First-principles data

PBE0-D3(BJ)//ωB97X-D3(BJ) run on encounter complex for gas-phase conversion of SiHCl(CH₃)₂ and AlH₃ into SiH₂ClCH₃ and AlH₂(CH₃) by ligand exchange, singlet state (remark: not checked against measurements) finished: enthalpy at 298 K relative to the separated reactants = -46.7 kJ/mol